Relaxed structures from a DFT study of one H2 molecule in amorphous Zr2Al2O7

They can include metastable forms, forms that only their symmetry keeps from distorting, and reference structures, such as a clean host or a free molecule. Many lattices were held, and may come from another functional. Learned potentials proposed many of the starting structures, and made any amorphous part.

A cell of the film with one added H2 (20 Al, 2 H, 70 O and 20 Zr atoms), relaxed in r2SCAN+rVV10:
112
Lattice="10.8257 0.3642 -0.146 0.3606 10.7993 0.1118 -0.1479 0.1158 10.9302" pbc="T T T"
O 4.235 10.729 0.103
O 1.827 1.603 0.17
O 6.3 4.765 0.207
O 6.786 1.071 0.293
Zr 4.919 8.8 0.254
Al 7.606 10.207 0.278
O 3.494 7.046 0.392
Al 10.779 2.211 0.623
O 0.118 3.713 0.648
Zr 7.34 2.852 0.656
O 9.168 9.674 1.027
Al 7.409 5.772 1.213
Al 4.218 2.643 1.329
O 3.389 4.23 1.314
O 9.104 2.277 1.446
O 1.31 5.996 1.537
O 6.569 9.288 1.476
O 0.436 10.72 1.545
Zr 2.528 10.822 1.471
Al 2.548 7.285 1.942
O 5.752 2.923 2.121
O 8.055 4.441 2.06
O 6.361 6.841 2.083
O 3.678 9.013 2.12
Zr 1.536 4.038 2.337
O 3.376 1.572 2.41
H 5.939 10.938 2.679
O 0.533 2.228 2.79
O 8.909 7.589 2.811
O 1.373 8.353 2.825
Zr 10.266 9.548 2.812
Al 7.285 8.446 2.86
H 5.793 0.604 3.104
Zr 9.395 3.391 3.215
O 10.608 5.09 3.158
O 3.688 6.691 3.301
Al 5.421 6.512 3.53
O 2.179 10.786 3.632
O 8.115 9.862 3.702
O 9.912 0.422 3.787
Al 5.991 3.142 3.834
Al 2.951 9.181 3.821
O 2.493 4.439 4.004
Al 3.393 1.116 4.16
O 5.95 4.942 4.223
O 7.523 2.306 4.291
Zr 9.797 6.557 4.32
O 6.108 8.044 4.256
Al 0.626 0.98 4.487
O 8.627 4.883 4.642
O 4.778 2.176 4.749
O 4.273 10.176 4.667
O 10.426 8.613 4.75
Zr 8.2 0.369 4.965
O 10.19 2.528 4.973
Zr 2.758 5.987 5.138
O 2.583 8.154 5.216
O 2.135 1.825 5.272
Al 5.652 9.378 5.375
O 0.762 6.087 5.651
O 8.36 7.01 5.912
O 6.564 10.822 5.885
Zr 7.205 5.277 6.004
O 0.996 10.54 6.13
O 4.612 6.114 6.284
Zr 0.945 8.505 6.373
Al 9.896 3.071 6.559
Zr 5.486 1.828 6.729
O 5.874 3.839 6.742
O 2.59 4.58 6.721
O 8.799 9.859 6.689
Al 2.136 2.726 6.816
O 8.531 4.009 7.008
O 5.672 8.695 7.022
Al 8.943 8.154 7.099
O 0.525 3.49 7.218
Al 4.305 4.507 7.267
O 9.781 1.591 7.485
O 10.569 7.646 7.483
O 3.801 2.764 7.641
O 2.336 7.251 7.633
Al 0.47 0.32 7.697
O 7.239 1.415 7.659
Zr 0.794 5.473 7.76
Zr 4.495 7.415 8.03
O 1.824 1.347 8.076
Zr 7.038 10.159 8.147
O 4.814 0.508 8.162
O 7.166 5.767 8.245
O 7.976 8.264 8.527
O 0.753 9.537 8.548
Al 8.401 4.584 8.66
O 4.17 5.39 8.766
Al 8.618 1.605 8.901
O 9.946 5.39 8.89
O 3.674 8.776 9.241
Zr 3.394 1.395 9.449
Al 7.282 7.022 9.495
O 8.045 3.19 9.637
Zr 1.778 7.989 9.624
O 8.587 10.708 9.567
O 1.465 5.854 9.673
O 10.081 1.507 10.008
O 5.568 7.185 9.953
O 6.337 9.618 9.982
O 10.711 8.154 10.398
O 4.282 2.902 10.474
Zr 10.479 10.264 10.575
Zr 4.274 5.32 10.733
Zr 10.567 6.118 10.777
O 8.317 6.483 10.85
O 1.749 9.494 10.982

A cell of the film with one added H2 (20 Al, 2 H, 70 O and 20 Zr atoms), relaxed in r2SCAN+rVV10:
112
Lattice="10.8257 0.3642 -0.146 0.3606 10.7993 0.1118 -0.1479 0.1158 10.9302" pbc="T T T"
O 6.559 4.747 0.046
O 1.9 1.618 0.142
O 8.514 6.439 0.055
O 4.251 10.706 0.099
O 3.447 7.106 0.335
Zr 4.927 8.774 0.268
Al 7.627 10.196 0.341
O 6.852 1.04 0.491
Al 10.856 2.257 0.501
O 0.219 3.74 0.58
Zr 7.386 2.872 0.657
O 9.222 9.672 1.087
Al 4.262 2.607 1.327
O 3.457 4.216 1.331
O 9.218 2.362 1.356
Al 7.477 5.881 1.449
O 1.363 6.024 1.527
O 6.605 9.166 1.491
O 0.459 10.813 1.496
Zr 2.568 10.811 1.456
O 5.779 6.45 1.728
Al 2.574 7.32 1.921
H 10.673 7.513 2.027
H 9.916 7.609 1.969
O 5.776 2.935 2.123
O 3.727 9.029 2.112
O 7.973 4.364 2.157
Zr 1.579 4.091 2.317
O 3.468 1.487 2.402
O 1.435 8.482 2.736
O 0.616 2.293 2.789
O 8.169 7.059 2.815
Zr 10.394 9.82 2.793
O 10.539 5.151 3.043
Al 7.255 8.575 2.984
Zr 9.439 3.355 3.203
Al 5.33 6.466 3.428
O 3.588 6.73 3.357
O 2.145 10.8 3.627
O 8.214 9.858 3.709
O 9.864 0.64 3.803
Al 6.044 3.155 3.824
Al 2.936 9.185 3.81
O 2.45 4.456 4.041
Al 3.433 1.125 4.162
O 5.955 4.965 4.234
Zr 9.7 6.529 4.248
O 5.988 8.043 4.163
O 7.554 2.31 4.363
Al 0.68 1.058 4.512
O 10.398 8.6 4.563
O 4.264 10.181 4.645
O 4.822 2.177 4.734
O 8.681 4.845 4.703
O 10.359 2.702 4.97
Zr 8.181 0.378 5.081
Zr 2.713 5.999 5.194
O 2.512 8.177 5.213
O 2.203 1.818 5.31
Al 5.6 9.344 5.378
O 0.69 6.075 5.627
O 6.559 10.785 5.812
O 8.272 7.023 5.88
Zr 7.192 5.255 6.014
O 0.962 10.524 6.087
O 4.578 6.1 6.348
Zr 0.851 8.479 6.334
Al 9.914 3.101 6.556
Zr 5.48 1.834 6.718
O 8.8 9.792 6.698
O 5.849 3.843 6.795
O 2.567 4.581 6.786
Al 2.139 2.721 6.867
O 8.516 3.979 7.023
O 5.686 8.67 7.015
Al 8.856 8.089 7.139
O 0.523 3.464 7.338
O 9.76 1.544 7.362
Al 4.284 4.518 7.382
O 10.495 7.614 7.439
O 7.266 1.345 7.566
O 2.292 7.247 7.607
Al 0.475 0.297 7.67
O 3.803 2.763 7.691
Zr 0.749 5.471 7.771
O 4.825 0.497 8.127
O 1.835 1.308 8.068
Zr 4.515 7.383 8.063
Zr 7.002 10.133 8.184
O 7.169 5.756 8.265
O 0.73 9.506 8.501
O 7.935 8.236 8.592
Al 8.361 4.53 8.677
Al 8.652 1.565 8.831
O 4.196 5.414 8.896
O 9.871 5.401 8.926
O 3.693 8.78 9.213
Zr 3.4 1.399 9.478
O 8.057 3.09 9.596
O 1.398 5.886 9.642
Al 7.318 6.95 9.584
Zr 1.811 7.981 9.609
O 8.592 10.715 9.587
O 10.172 1.496 9.886
O 5.61 7.23 9.968
O 6.334 9.696 10.026
O 10.728 8.187 10.375
O 4.387 2.832 10.498
Zr 10.501 10.262 10.536
Zr 10.554 6.138 10.768
Zr 4.516 5.404 10.911
O 1.748 9.557 10.925

A cell of the film with one added H2 (20 Al, 2 H, 70 O and 20 Zr atoms), relaxed in r2SCAN+rVV10:
112
Lattice="10.8257 0.3642 -0.146 0.3606 10.7993 0.1118 -0.1479 0.1158 10.9302" pbc="T T T"
Zr 4.861 8.863 0.145
O 4.248 10.806 0.087
O 1.834 1.664 0.165
O 3.305 7.085 0.231
O 6.273 4.831 0.278
Al 7.589 10.165 0.324
O 6.772 1.026 0.377
O 10.924 4.089 0.479
Al 10.787 2.225 0.59
Zr 7.352 2.812 0.655
O 9.18 9.694 1.028
Al 7.5 5.712 1.239
Al 4.244 2.658 1.31
O 3.403 4.245 1.288
H 4.831 7.076 1.25
O 9.124 2.223 1.417
H 5.564 7.189 1.394
Zr 2.529 10.858 1.44
O 1.305 5.985 1.526
O 6.569 9.142 1.458
O 0.452 10.716 1.529
Al 2.531 7.291 1.897
O 8.101 4.341 2.03
O 3.635 9.013 2.041
O 5.773 2.899 2.124
Zr 1.538 4.039 2.305
O 3.423 1.562 2.384
O 6.788 6.706 2.442
O 0.559 2.221 2.749
O 9.088 7.714 2.823
O 1.383 8.325 2.833
Zr 10.306 9.568 2.808
Al 7.358 8.431 2.899
O 10.619 5.075 3.141
Zr 9.433 3.343 3.205
O 3.776 6.697 3.246
Al 5.502 6.497 3.644
O 2.191 10.781 3.606
O 8.073 9.915 3.688
O 9.916 0.457 3.789
Al 6.028 3.115 3.833
Al 2.988 9.185 3.775
O 2.514 4.458 3.955
Al 3.428 1.128 4.129
O 7.566 2.304 4.3
O 5.965 4.886 4.276
Zr 9.84 6.568 4.308
O 6.123 8.076 4.297
Al 0.659 0.969 4.486
O 8.669 4.878 4.628
O 4.334 10.2 4.568
O 4.811 2.164 4.741
O 10.438 8.667 4.784
Zr 8.21 0.366 4.971
O 10.269 2.559 4.964
Zr 2.78 6.005 5.085
O 2.174 1.83 5.241
O 2.637 8.178 5.194
Al 5.664 9.412 5.37
O 0.79 6.118 5.611
O 8.39 7.005 5.899
O 6.568 10.847 5.898
Zr 7.259 5.252 6
O 1.037 10.559 6.11
O 4.629 6.136 6.233
Zr 0.98 8.523 6.361
Al 9.93 3.075 6.546
Zr 5.501 1.845 6.731
O 2.609 4.596 6.659
O 8.782 9.855 6.696
Al 2.155 2.741 6.779
O 5.897 3.848 6.758
O 8.557 3.987 7.012
O 5.674 8.727 7.017
Al 8.955 8.152 7.099
O 0.552 3.499 7.212
Al 4.319 4.526 7.221
O 9.793 1.586 7.451
O 10.587 7.648 7.47
O 3.804 2.791 7.618
O 2.344 7.245 7.613
Al 0.489 0.328 7.677
O 7.255 1.424 7.652
Zr 0.808 5.483 7.733
Zr 4.487 7.438 7.985
O 1.837 1.364 8.051
Zr 7.052 10.17 8.141
O 4.823 0.542 8.168
O 7.187 5.752 8.245
O 7.978 8.259 8.529
O 0.746 9.537 8.491
Al 8.415 4.571 8.662
O 4.176 5.397 8.723
Al 8.637 1.604 8.876
O 9.952 5.389 8.868
O 3.668 8.835 9.159
Zr 3.399 1.443 9.419
Al 7.274 7.01 9.488
O 8.041 3.178 9.639
O 1.455 5.84 9.636
Zr 1.77 7.999 9.591
O 8.592 10.721 9.562
O 5.546 7.208 9.884
O 10.108 1.517 9.971
O 6.332 9.654 9.976
O 10.735 8.17 10.396
O 4.318 2.949 10.452
Zr 10.472 10.276 10.559
Zr 4.257 5.327 10.687
Zr 10.58 6.12 10.745
O 8.326 6.473 10.844
O 1.757 9.581 10.893

A cell of the film with one added H2 (20 Al, 2 H, 70 O and 20 Zr atoms), relaxed in r2SCAN+rVV10:
112
Lattice="10.8257 0.3642 -0.146 0.3606 10.7993 0.1118 -0.1479 0.1158 10.9302" pbc="T T T"
H 8.421 8.126 0.016
O 1.827 9.315 0.094
O 4.156 10.697 0.083
O 1.786 1.577 0.177
H 7.694 8.151 0.183
O 6.684 1.107 0.286
O 6.184 4.713 0.269
Zr 4.873 8.791 0.262
Al 7.531 10.259 0.306
O 3.474 7.016 0.409
Al 10.763 2.191 0.633
O 0.115 3.681 0.642
Zr 7.324 2.845 0.667
O 9.121 9.834 1.107
Al 7.351 5.692 1.209
Al 4.212 2.595 1.333
O 3.359 4.174 1.35
O 9.088 2.279 1.453
O 1.293 5.982 1.522
O 6.495 9.348 1.516
Zr 2.502 10.805 1.48
O 0.426 10.73 1.567
Al 2.515 7.283 1.945
O 5.738 2.844 2.145
O 7.974 4.402 2.128
O 6.382 6.85 2.069
O 3.629 8.984 2.115
O 3.404 1.484 2.401
Zr 1.501 4.04 2.354
O 0.52 2.227 2.81
O 8.896 7.647 2.805
O 1.332 8.329 2.85
Zr 10.243 9.574 2.843
Al 7.248 8.481 2.87
O 10.555 5.101 3.133
Zr 9.37 3.378 3.242
O 3.679 6.681 3.3
Al 5.42 6.498 3.514
O 8.033 9.9 3.735
O 2.152 10.767 3.651
O 9.874 0.441 3.818
Al 5.981 3.123 3.845
Al 2.935 9.167 3.822
O 2.453 4.439 4.018
Al 3.387 1.089 4.156
O 5.933 4.93 4.22
O 7.512 2.31 4.341
Zr 9.768 6.572 4.317
O 6.094 8.02 4.259
Al 0.611 0.978 4.504
O 4.295 10.158 4.611
O 4.765 2.147 4.746
O 8.635 4.88 4.672
O 10.378 8.632 4.777
Zr 8.161 0.369 5.01
O 10.196 2.545 4.99
Zr 2.745 5.994 5.138
O 2.57 8.16 5.229
O 2.133 1.807 5.272
Al 5.64 9.356 5.376
O 0.735 6.101 5.64
O 8.341 7.007 5.917
O 6.529 10.806 5.91
Zr 7.193 5.256 6.021
O 0.969 10.536 6.147
O 4.583 6.11 6.293
Zr 0.92 8.502 6.379
Al 9.869 3.074 6.577
Zr 5.447 1.816 6.732
O 5.838 3.825 6.728
O 2.566 4.579 6.712
O 8.763 9.851 6.725
Al 2.113 2.718 6.81
O 8.501 3.993 7.044
O 5.627 8.681 7.028
Al 8.914 8.145 7.119
O 0.51 3.483 7.214
Al 4.279 4.5 7.266
O 9.738 1.582 7.488
O 10.549 7.648 7.501
O 3.767 2.763 7.643
O 2.304 7.241 7.631
Al 0.428 0.315 7.71
O 7.194 1.393 7.676
Zr 0.782 5.468 7.741
Zr 4.459 7.399 8.042
O 4.75 0.496 8.141
O 1.781 1.346 8.076
O 7.13 5.736 8.219
Zr 6.982 10.142 8.166
O 7.92 8.231 8.536
O 0.713 9.536 8.57
Al 8.385 4.587 8.708
O 4.15 5.379 8.769
O 9.964 5.361 8.847
Al 8.575 1.588 8.904
O 3.612 8.737 9.263
Zr 3.346 1.381 9.442
Al 7.259 6.954 9.49
O 8.017 3.167 9.649
Zr 1.709 7.98 9.626
O 8.532 10.694 9.6
O 1.454 5.845 9.674
O 10.046 1.486 10.013
O 5.564 7.182 9.969
O 6.242 9.687 9.994
O 10.591 8.125 10.418
O 4.21 2.885 10.473
Zr 10.43 10.268 10.608
Zr 4.182 5.287 10.744
O 8.288 6.103 10.735
Zr 10.559 6.058 10.754

A cell of the film with one added H2 (20 Al, 2 H, 70 O and 20 Zr atoms), relaxed in r2SCAN+rVV10:
112
Lattice="10.8683 -0.01 0.0486 -0.01 10.9929 -0.0074 0.0486 -0.0073 10.4312" pbc="T T T"
Al 2.087 6.816 0.208
O 5.614 10.273 0.192
Al 2.643 1.594 0.321
O 3.831 6.148 0.28
O 2.503 8.568 0.338
Zr 7.611 10.1 0.349
O 0.315 7.245 0.409
O 2.022 3.2 0.933
O 10.848 4.652 1.017
O 9.43 9.063 1.13
O 6.89 3.918 1.22
Al 7.212 6.588 1.414
Zr 3.9 10.009 1.459
O 3.845 1.217 1.602
Zr 0.685 9.194 1.637
Zr 8.272 2.395 1.73
Al 10.62 6.181 1.865
O 7.688 0.36 1.954
O 1.884 6.077 2.042
O 8.87 6.484 1.982
O 7.081 8.331 1.958
Zr 3.979 5.928 2.2
O 4.325 8.085 2.226
O 10.214 2.403 2.428
O 2.094 10.269 2.394
Zr 1.054 3.667 2.583
O 4.532 3.968 2.559
O 6.07 6.016 2.669
Al 4.54 2.187 2.843
Al 6.32 4.203 2.938
O 0.112 7.647 2.999
O 5.296 10.433 3.005
Zr 8.879 8.449 3.138
O 6.322 2.136 3.159
O 10.292 10.096 3.21
O 8.089 3.909 3.408
Al 6.861 0.255 3.563
O 10.663 5.202 3.624
O 1.433 1.975 3.714
Zr 5.532 8.491 3.764
Zr 10.554 0.931 3.883
O 8.547 1.312 4.139
O 2.328 4.387 4.156
O 3.536 6.631 4.189
O 7.412 9.535 4.194
Al 8.994 5.161 4.269
Zr 1.435 6.464 4.34
O 3.958 1.973 4.453
O 8.454 6.82 4.548
O 5.996 4.198 4.872
Al 2.404 2.716 5.138
Zr 7.412 2.642 5.228
O 4.407 9.469 5.236
O 6.426 0.636 5.352
Zr 4.366 5.253 5.451
O 5.897 7.173 5.479
O 1.422 8.092 5.568
O 10.718 0.286 5.832
O 8.739 4.313 5.826
Zr 4.375 0.564 5.944
O 9.18 8.847 5.882
O 0.739 2.927 6.024
Al 7.695 7.562 6.012
O 2.486 1.218 6.3
O 1.22 5.74 6.289
O 3.406 3.799 6.401
Zr 0.152 9.358 6.532
Zr 7.964 10.499 6.703
O 8.265 1.654 6.795
Al 0.813 1.334 6.951
O 3.725 6.468 6.984
Zr 4.699 8.453 6.988
O 6.844 8.86 7.015
Al 0.904 4.248 7.148
O 5.018 1.938 7.358
Al 1.878 7.07 7.381
Al 8.75 4.85 7.506
O 8.008 6.501 7.485
O 4.629 10.386 7.669
O 0.231 7.753 7.915
O 2.751 8.604 7.895
O 1.167 10.75 7.959
Al 3.778 3.182 8.078
O 9.614 9.97 8.131
O 10.347 4.552 8.208
O 10.471 1.765 8.327
O 1.892 3.507 8.433
O 7.624 3.912 8.441
O 7.204 0.065 8.56
O 5.297 7.366 8.687
Zr 8.288 1.903 8.825
O 4.905 4.481 8.799
Al 4.075 6.056 8.898
Al 6.986 7.091 8.864
O 2.233 6.225 8.958
Zr 5.145 0.708 9.169
Al 2.2 9.693 9.18
Al 10.73 0.255 9.336
O 3.79 2.187 9.522
H 9.729 5.944 9.52
Zr 9.974 8.272 9.527
O 7.948 8.323 9.625
O 6.531 2.17 9.916
Zr 0.365 3.283 9.907
Al 6.468 4.083 9.854
H 9.119 6.139 9.93
O 0.521 9.725 10.026
O 3.207 10.867 10.035
O 9.125 0.425 10.21
O 6.917 5.936 10.211
O 0.95 1.307 10.337
O 9.203 2.944 10.414

A cell of the film with one added H2 (20 Al, 2 H, 70 O and 20 Zr atoms), relaxed in r2SCAN+rVV10:
112
Lattice="10.8683 -0.01 0.0486 -0.01 10.9929 -0.0074 0.0486 -0.0073 10.4312" pbc="T T T"
Al 2.062 6.791 0.181
O 5.615 10.257 0.179
Al 2.637 1.586 0.318
O 3.82 6.141 0.266
O 0.256 7.183 0.336
O 2.465 8.543 0.326
Zr 7.616 10.084 0.361
O 2.013 3.185 0.949
O 10.818 4.618 1.044
O 9.442 9.067 1.137
O 6.882 3.917 1.232
Al 7.225 6.576 1.409
Zr 3.91 10 1.44
O 3.859 1.217 1.589
Zr 0.674 9.176 1.611
Zr 8.26 2.396 1.752
Al 10.606 6.165 1.849
O 7.684 0.359 1.954
O 1.87 6.07 2.011
O 8.868 6.482 1.999
O 7.087 8.326 1.952
Zr 3.968 5.927 2.185
O 4.316 8.086 2.217
O 2.074 10.302 2.305
O 10.206 2.377 2.438
Zr 1.038 3.649 2.596
O 4.525 3.972 2.571
O 6.064 6.022 2.665
Al 4.527 2.189 2.846
Al 6.314 4.207 2.948
O 0.121 7.632 2.971
O 5.291 10.422 2.991
Zr 8.887 8.439 3.146
O 6.309 2.133 3.168
O 10.315 10.068 3.242
O 8.087 3.906 3.424
Al 6.851 0.254 3.565
O 10.657 5.194 3.633
O 1.408 1.98 3.766
Zr 5.543 8.477 3.754
Zr 10.541 0.919 3.893
O 8.531 1.301 4.148
O 2.311 4.391 4.149
O 3.537 6.631 4.176
O 7.408 9.533 4.188
Al 8.997 5.151 4.292
Zr 1.429 6.443 4.337
H 2.141 10.26 4.386
O 3.927 1.963 4.453
O 8.464 6.814 4.56
O 6.002 4.198 4.874
H 2.043 10.682 4.999
Zr 7.406 2.641 5.244
Al 2.397 2.76 5.17
O 4.458 9.463 5.238
O 6.412 0.637 5.354
Zr 4.398 5.288 5.452
O 5.914 7.156 5.486
O 1.422 8.068 5.56
O 10.684 0.336 5.861
O 8.741 4.315 5.854
O 9.193 8.855 5.855
Zr 4.373 0.581 5.955
Al 7.714 7.56 6.022
O 0.727 2.973 6.055
O 1.216 5.742 6.292
O 2.51 1.321 6.401
O 3.429 3.838 6.401
Zr 0.165 9.382 6.496
Zr 7.973 10.506 6.693
O 8.26 1.654 6.801
Al 0.802 1.38 6.971
O 3.735 6.493 6.975
Zr 4.722 8.46 6.994
O 6.865 8.856 7.018
Al 0.884 4.285 7.192
O 5.042 1.949 7.354
Al 1.886 7.09 7.351
Al 8.761 4.852 7.541
O 8.045 6.511 7.51
O 4.629 10.396 7.665
O 0.241 7.78 7.88
O 2.76 8.62 7.875
O 1.162 10.759 7.945
Al 3.769 3.181 8.068
O 9.612 9.972 8.1
O 10.458 1.784 8.341
O 10.341 4.6 8.275
O 7.621 3.901 8.445
O 1.886 3.528 8.454
O 7.198 0.062 8.552
O 5.313 7.358 8.69
Zr 8.274 1.891 8.835
O 4.903 4.477 8.802
Al 4.076 6.055 8.886
O 2.236 6.234 8.927
Al 7 7.079 8.876
Zr 5.145 0.71 9.169
Al 2.195 9.693 9.163
Al 10.729 0.26 9.327
O 3.775 2.176 9.507
Zr 9.983 8.28 9.484
O 7.969 8.303 9.636
O 6.521 2.166 9.926
Zr 0.348 3.287 9.919
Al 6.468 4.078 9.859
O 0.511 9.716 10.001
O 3.208 10.852 10.026
O 9.124 0.39 10.192
O 6.95 5.919 10.208
O 0.948 1.3 10.329
O 9.188 2.911 10.433

A cell of the film with one added H2 (20 Al, 2 H, 70 O and 20 Zr atoms), relaxed in r2SCAN+rVV10:
112
Lattice="10.8683 -0.01 0.0486 -0.01 10.9929 -0.0074 0.0486 -0.0073 10.4312" pbc="T T T"
Al 2.056 6.798 0.197
O 5.61 10.263 0.196
Al 2.625 1.583 0.327
O 3.817 6.181 0.279
O 0.253 7.183 0.343
O 2.451 8.551 0.353
Zr 7.61 10.088 0.36
O 2.01 3.195 0.934
O 10.818 4.624 1.045
O 9.439 9.063 1.135
O 6.921 3.913 1.225
Al 7.226 6.588 1.405
Zr 3.888 10.004 1.464
O 3.832 1.207 1.604
Zr 0.675 9.188 1.63
Zr 8.282 2.383 1.751
Al 10.603 6.169 1.855
O 7.707 0.341 1.962
O 1.868 6.063 2.022
O 8.866 6.482 2.006
O 7.085 8.332 1.955
Zr 3.972 5.919 2.191
O 4.32 8.088 2.217
O 10.227 2.386 2.429
O 2.072 10.276 2.391
O 4.534 3.954 2.487
Zr 1.058 3.669 2.59
O 6.065 6.015 2.645
Al 4.54 2.185 2.833
Al 6.32 4.203 2.915
O 0.121 7.637 2.974
O 5.289 10.43 3
O 6.327 2.113 3.133
Zr 8.879 8.446 3.143
O 10.294 10.079 3.231
O 8.1 3.904 3.417
Al 6.852 0.248 3.557
O 10.67 5.199 3.644
O 1.435 1.988 3.735
Zr 5.526 8.487 3.759
Zr 10.565 0.923 3.877
O 8.555 1.314 4.14
O 2.358 4.4 4.152
O 3.547 6.645 4.178
O 7.403 9.533 4.195
Al 9 5.158 4.287
Zr 1.443 6.472 4.335
O 3.963 1.983 4.449
O 8.472 6.82 4.563
O 5.969 4.165 4.775
Al 2.413 2.737 5.149
Zr 7.411 2.642 5.212
O 4.413 9.474 5.239
O 6.422 0.643 5.345
Zr 4.384 5.256 5.445
O 5.923 7.19 5.467
O 1.431 8.109 5.55
O 10.729 0.313 5.831
Zr 4.376 0.574 5.948
O 8.71 4.33 5.856
O 9.187 8.866 5.862
O 0.749 2.961 6.042
Al 7.725 7.582 6.018
O 2.492 1.241 6.31
O 1.216 5.755 6.286
O 3.426 3.814 6.418
Zr 0.16 9.379 6.51
H 6.192 5.25 6.714
Zr 7.961 10.512 6.694
O 8.254 1.663 6.795
Al 0.815 1.361 6.955
O 3.721 6.485 6.977
Zr 4.714 8.455 6.988
O 6.859 8.861 7.026
Al 0.902 4.278 7.176
H 5.791 4.914 7.266
O 5.019 1.947 7.365
Al 1.892 7.083 7.37
Al 8.773 4.86 7.548
O 8.076 6.533 7.516
O 4.634 10.39 7.667
O 0.248 7.78 7.891
O 2.767 8.608 7.903
O 1.168 10.76 7.954
Al 3.758 3.173 8.096
O 9.613 9.98 8.106
O 10.463 1.777 8.325
O 10.357 4.592 8.26
O 1.889 3.507 8.444
O 7.632 3.916 8.468
O 7.196 0.064 8.553
O 5.319 7.34 8.674
Zr 8.276 1.895 8.83
O 4.875 4.459 8.883
Al 4.068 6.06 8.908
O 2.228 6.22 8.945
Al 7.009 7.088 8.874
Zr 5.141 0.7 9.177
Al 2.189 9.692 9.174
Al 10.725 0.262 9.326
O 3.768 2.156 9.518
Zr 9.984 8.284 9.497
O 7.968 8.31 9.642
O 6.521 2.163 9.924
Zr 0.347 3.29 9.917
Al 6.479 4.074 9.884
O 0.507 9.722 10.011
O 3.199 10.845 10.043
O 9.12 0.401 10.195
O 6.952 5.926 10.207
O 0.939 1.301 10.336
O 9.201 2.909 10.425

A cell of the film with one added H2 (20 Al, 2 H, 70 O and 20 Zr atoms), relaxed in r2SCAN+rVV10:
112
Lattice="10.8683 -0.01 0.0486 -0.01 10.9929 -0.0074 0.0486 -0.0073 10.4312" pbc="T T T"
Al 2.048 6.813 0.226
O 5.58 10.273 0.207
Al 2.607 1.608 0.334
O 3.809 6.161 0.31
Zr 7.579 10.094 0.347
O 0.241 7.203 0.37
O 2.441 8.567 0.361
O 1.982 3.208 0.959
O 10.799 4.642 1.048
O 9.403 9.072 1.135
O 6.856 3.918 1.23
Al 7.185 6.582 1.406
Zr 3.858 10.017 1.473
O 3.806 1.22 1.616
Zr 8.228 2.39 1.722
Zr 0.643 9.192 1.657
Al 10.572 6.179 1.87
O 7.041 8.334 1.937
O 7.649 0.352 1.956
O 1.838 6.096 2.048
O 8.831 6.484 1.994
Zr 3.936 5.916 2.224
O 4.268 8.098 2.249
O 10.17 2.385 2.426
O 2.038 10.294 2.392
Zr 1.002 3.662 2.606
O 4.498 3.963 2.56
O 6.027 6.019 2.656
Al 4.503 2.189 2.856
Al 6.282 4.208 2.942
O 0.065 7.644 3.004
O 5.249 10.438 3.016
Zr 8.821 8.453 3.13
O 6.284 2.131 3.169
O 10.25 10.085 3.229
O 8.049 3.906 3.414
Al 6.82 0.258 3.569
O 10.616 5.204 3.643
O 1.379 1.983 3.75
Zr 5.479 8.497 3.777
Zr 10.507 0.924 3.883
O 8.506 1.304 4.153
O 2.292 4.389 4.152
O 3.503 6.633 4.21
O 7.361 9.54 4.192
Al 8.933 5.176 4.269
Zr 1.402 6.462 4.359
O 3.919 1.977 4.465
O 8.312 6.83 4.503
O 5.952 4.208 4.872
Al 2.374 2.732 5.157
Zr 7.375 2.65 5.232
O 4.377 9.478 5.26
O 6.388 0.64 5.363
Zr 4.343 5.277 5.491
O 5.845 7.179 5.504
O 1.413 8.102 5.573
H 9.933 6.773 5.712
O 10.693 0.302 5.839
O 8.687 4.319 5.832
O 9.145 8.856 5.869
Zr 4.344 0.575 5.963
Al 7.633 7.568 6.013
O 0.724 2.96 6.062
H 10.387 6.369 6.146
O 2.457 1.232 6.32
O 1.356 5.723 6.33
O 3.399 3.801 6.422
Zr 0.13 9.373 6.522
Zr 7.935 10.511 6.697
O 8.237 1.653 6.795
Al 0.782 1.352 6.96
O 3.749 6.488 7.036
Zr 4.691 8.468 7.019
O 6.82 8.868 7.024
Al 0.911 4.27 7.196
O 4.998 1.947 7.38
Al 1.899 7.089 7.414
Al 8.731 4.857 7.52
O 7.981 6.506 7.492
O 4.609 10.404 7.687
O 0.242 7.776 7.917
O 2.749 8.621 7.923
O 1.137 10.757 7.966
Al 3.763 3.194 8.103
O 9.589 9.977 8.123
O 10.332 4.617 8.225
O 10.439 1.782 8.333
O 7.603 3.901 8.437
O 1.878 3.518 8.477
O 7.178 0.06 8.568
O 5.293 7.394 8.737
Zr 8.261 1.899 8.825
O 4.892 4.491 8.827
Al 4.074 6.074 8.935
Al 6.978 7.085 8.879
O 2.23 6.235 8.982
Zr 5.12 0.715 9.19
Al 2.165 9.705 9.193
Al 10.703 0.272 9.344
O 3.773 2.197 9.548
Zr 9.969 8.29 9.52
O 7.954 8.307 9.631
O 6.519 2.166 9.938
Zr 0.324 3.306 9.927
Al 6.46 4.082 9.861
O 0.485 9.738 10.038
O 3.173 10.872 10.047
O 9.097 0.428 10.216
O 6.94 5.917 10.203
O 0.919 1.324 10.34
O 9.167 2.948 10.415
